Simulation summary

MnV2B2 [P4/mbm] | DFT (r2SCAN) | K_0 297 GPa
Mg2HfTiN4 [C2] | r2SCAN+rVV10 | K_0 192 GPa
SnPtGe [P21/c] | DFT (r2SCAN) | K_0 110 GPa
In3LuO6 [P-3] | DFT (r2SCAN) | K_0 173 GPa
PdRb2TeO5 [Cmcm] | DFT (r2SCAN) | K_0 78 GPa
CsAlO4Te [Pnma] | DFT (r2SCAN) | K_0 28 GPa
Ir [Fm-3m] | DFT (r2SCAN) | K_0 363 GPa; vs expt.: Ir (fcc, Fm-3m): bulk modulus 355 GPa (300 K)
NbZr3C4 [R-3m] | DFT (r2SCAN) | K_0 250 GPa
ZnW3Zr [P4mm] | DFT (r2SCAN) | K_0 194 GPa
Si4O7 [C2/c] | DFT (r2SCAN) | K_0 119 GPa
Ac2LiI3 [I4/mmm] | DFT (r2SCAN) | K_0 25 GPa
TaCuCs2Se4 [Fddd] | r2SCAN+rVV10 | K_0 20 GPa